{"compound": "Fe4Ga3Ge", "space_group": "R3, no. 146", "method": "WC", "theoretical band gap [eV]": 0.00}
{"compound": "Ba2IrO6", "space_group": "Fm-3m, no. 225", "system": "+4.5% biaxial strain in the (110) plane, other dimensions held", "method": "DFT (r2SCAN)", "remark": "doubtful", "shortest distance from O to its first shell of neighbours [Å]": 1.866, "longest distance from O to its first shell of neighbours [Å]": 1.878}
{"compound": "NaHoO2", "space_group": "R-3m, no. 166", "method": "DFT (PBEsol)", "net moment [μB per atom]": 1.00}
{"compound": "Ti2MoIr2CoAl2", "space_group": "P-4m2, no. 115", "method": "DFT (PBEsol)", "bulk modulus [GPa]": 218}
{"compound": "Cu4CdAl", "space_group": "C2/m", "system": "on the lattice of Cu4ZnAl", "method": "DFT (PBEsol)", "density of states within about 0.2 eV of the Fermi level [states/eV per atom]": 0.265}
{"compound": "IrPtGe2Si2", "space_group": "R-3m, no. 166", "method": "optB88-vdW", "remark": "doubtful: it includes the strain energy of another functional's geometry", "energy of formation [eV per atom]": -0.23}
{"compound": "Hf2AlC", "space_group": "P63/mmc", "system": "on the lattice of Ta2AlC", "method": "hybrid DFT (HSE06)", "density of states within about 0.2 eV of the Fermi level [states/eV per atom]": 0.274, "shear modulus (Hill average) [GPa]": 155.6, "Young's modulus (Hill average) [GPa]": 387.2, "elastic constant C11 [GPa]": 458.2, "elastic constant C12 [GPa]": 138.7, "elastic constant C13 [GPa]": 163.1}
{"compound": "CaMgTa4O10", "space_group": "Amm2, no. 38", "method": "hybrid DFT (HSE06)", "energy of formation [eV per atom]": -2.57}
{"compound": "CO2-III", "system": "at 4 GPa", "method": "OFR2", "hole mass (harmonic mean over directions) [m_e]": 2.333}
{"compound": "Sc2Sn2O7", "space_group": "C2/m", "method": "DFT (PBEsol)", "volume [Å³ per atom]": 14.4}
{"compound": "BaZrN2", "space_group": "I-42d, no. 122", "method": "PET-MAD-S 1.6 (machine-learned potential)", "remark": "without LO-TO splitting", "top optical phonon [cm⁻¹]": 773}
{"compound": "In4NPSb2", "space_group": "P3m1", "system": "on the lattice of In4NPAs2", "method": "TASK", "density of states within about 0.2 eV of the Fermi level [states/eV per atom]": 0.094}
{"compound": "C4MnNTe5", "space_group": "C2/c, no. 15", "method": "LDA+U", "density of states within about 0.4 eV of the Fermi level [states/eV per atom]": 0.434, "spin polarisation near the Fermi level [%]": 11.64, "largest spin moment on one atom [μB]": 2.391}
{"compound": "Rb2MgMnF6", "space_group": "Fm-3m, no. 225", "system": "spins alternating (001) planes", "method": "DFT (r2SCAN)", "density [g/cm³]": 4.270, "mean distance to the nearest neighbour [Å]": 2.202}
{"compound": "C2H8IN", "space_group": "C2/m, no. 12", "system": "at 1.5 GPa", "method": "r²SCAN+D3(BJ)", "lattice constant a [Å]": 10.16, "lattice constant b [Å]": 9.462, "lattice constant c [Å]": 5.270, "density [g/cm³]": 2.380, "mean distance to the nearest neighbour [Å]": 1.187, "shortest distance from H to its first shell of neighbours [Å]": 1.039}
{"compound": "chalcopyrite AgGaS2", "space_group": "I-42d", "system": "-0.8% biaxial strain in the (110) plane", "method": "DFT (r2SCAN)", "hole mass (harmonic mean over directions) [m_e]": 0.539, "energy relative to the unstrained cell [meV/atom]": 1.011, "mean in-plane stress, positive in tension [GPa]": -0.861}
{"compound": "La2CoFeSi4", "space_group": "Amm2", "method": "PET-OMat-S (machine-learned potential)", "volume [Å³ per atom]": 17.9}
{"compound": "rutile VO2", "system": "+2.25% shear strain between [110] and [001]", "method": "AM05", "net moment [μB per atom]": 0.33}
{"compound": "CoPd4", "space_group": "I4/m, no. 87", "system": "spins ferromagnetic", "method": "DFT (PBEsol)", "net moment [μB per atom]": 0.68}
{"compound": "Ir3Pd", "space_group": "Pmmn, no. 59", "system": "on the lattice of Co3Pd", "method": "DFT (PBEsol)", "bulk modulus [GPa]": 844}
{"compound": "UReB3", "space_group": "P6_3/mmc, no. 194", "system": "+1.6% uniaxial strain along [11-20]", "method": "MACE-MPA-0 (machine-learned potential)", "lowest optical phonon at the zone centre (negative if imaginary) [cm⁻¹]": 106.0}
{"compound": "trirutile MgTa2O6", "method": "TPSS", "hole mass (harmonic mean over directions) [m_e]": 1.982}
{"compound": "SrTiNiAs2", "space_group": "I-4m2", "method": "DFT (LDA)", "energy of formation [eV per atom]": -0.94}
{"compound": "Ag7Cu", "space_group": "Fmmm, no. 69", "method": "HSE12s", "density of states within about 0.2 eV of the Fermi level [states/eV per atom]": 0.252}
{"compound": "Y2Pd5Si2", "space_group": "P4/mmm, no. 123", "method": "SevenNet-l3i5 (machine-learned potential)", "energy of formation [eV per atom]": -0.94}
{"compound": "K2NiF4-type Sr2CrO4", "system": "spins 120° spiral", "method": "DFT (PBEsol)", "density of states within about 0.4 eV of the Fermi level [states/eV per atom]": 0.441, "largest spin moment on one atom [μB]": 1.375, "energy relative to the parallel start [meV per Cr atom]": 18.90}
{"compound": "YZrTiNi9", "space_group": "R3m, no. 160", "system": "+2% biaxial strain in the (0001) plane", "method": "DFT (PBEsol)", "theoretical band gap [eV]": 0.00}
{"compound": "NdAgIn3", "space_group": "I4mm, no. 107", "method": "DFT (r2SCAN)", "theoretical band gap [eV]": 0.00}
{"compound": "TiV2SnS8", "space_group": "P2/m, no. 10", "method": "DFT (LDA)", "density of states within about 0.4 eV of the Fermi level [states/eV per atom]": 0.580, "spin polarisation near the Fermi level [%]": 51.04, "largest spin moment on one atom [μB]": 1.014}
{"compound": "ThSnSe3", "space_group": "P2_1/m, no. 11", "method": "MACE-MPA-0 (machine-learned potential)", "remark": "without LO-TO splitting", "top optical phonon [cm⁻¹]": 176}
{"compound": "MgHg2STe2", "space_group": "Cm, no. 8", "system": "at 1.5 GPa", "method": "HLE16", "theoretical smallest direct gap [eV]": 0.955}
{"compound": "Co3NiAl4", "space_group": "P3m1, no. 156", "method": "hybrid DFT (HSE06)", "density of states within about 0.2 eV of the Fermi level [states/eV per atom]": 0.296, "spin polarisation near the Fermi level [%]": -11.14, "largest spin moment on one atom [μB]": 1.909}